| Compound | Space group | Case | Functional | Remark | Result |
|---|---|---|---|---|---|
| monoclinic Sc4GaPS2 | #10 | - | DFT (r2SCAN) | - | density of states N(E) averaged over approximately E_F ± 0.2 eV 0.252 states/eV per atom |
| Hf3WCN3 | Amm2 | - | MACE-MPA-0 (machine-learned potential) | - | Voigt–Reuss–Hill shear modulus 129.0 GPa; Young's modulus (Voigt–Reuss–Hill average) 335.1 GPa; Poisson's ratio from the Hill-averaged bulk and shear moduli 0.299; aggregate compressional wave velocity V_P 5.661 km s⁻¹; S-wave velocity of the polycrystalline material 3.029 km s⁻¹; Debye temperature from elastic constants 447.3 K |
| rhombohedral KTlPb2Br6 | #146 | - | DFT (r2SCAN) | - | ΔH_f -1.3 eV/atom |
| rhombohedral BaCa2SeO6 | #148 | - | optB88-vdW | - | frequency of the lowest Γ-point optical mode (negative values denote imaginary frequencies) 86.47 1/cm |
| monoclinic Ba2AlIn3Se4Te4 | #6 | - | PET-MAD-S 1.6 (machine-learned potential) | - | V/N 35 A^3/atom |
| C6N4 | P21/c | at 1.5 GPa | HSEsol | - | calculated minimum direct energy gap 2.827 eV |
| Mg3Mn3Se4Te2 | P3m1 | - | PET-OMat-S (machine-learned potential) | not the ground state | Voigt–Reuss–Hill shear modulus 12.06 GPa; Young's modulus (Voigt–Reuss–Hill average) 32.96 GPa; single-crystal elastic constant C11 59.55 GPa; single-crystal elastic constant C12 31.64 GPa; single-crystal elastic constant C13 30.45 GPa; single-crystal elastic constant C33 67.38 GPa |
| SrNiSeO6 | P312 | at 4 GPa | revTPSS | - | V/N 12 A^3/atom |
| orthorhombic Nb2Al3 | #43 | - | hybrid DFT (HSE06) | doubtful: it includes the strain energy of another functional's geometry | ΔH_f -0.4 eV/atom |
| monoclinic Ba3Sr5Pb16 | #6 | on the lattice of Ba3Sr5Sn16 | DFT-PBEsol | doubtful: the result may have an error that comes from the set-up or the analysis | Pb-site bond distance averaged over the first neighbor shell 3.319 Å |
| orthorhombic LiGaSTe | #24 | - | DFT (r2SCAN) | - | orientationally averaged electronic relative permittivity ε_r,∞ 5.798; isotropically averaged refractive index n(λ → ∞) 2.408 |
| monoclinic RaBaSrSe3 | #12 | - | DFT-PBEsol | doubtful: it relaxed to a cell whose proportions differ from the given one's by over 8% | effective mass of electrons 0.40 m_e |